Calculated properties

| formula | space group | functional | result |
|---|---|---|---|
| ZrPd2Zn3 | P6/mmm | r²SCAN | magnitude of the Zn quadrupole coupling constant 15.7 MHz; highest pure quadrupole resonance frequency of zinc 4.23 MHz |
| Ba2SiSe2S2 | P21/m | r²SCAN+rVV10 | elastic constant C46 -2.2 GPa |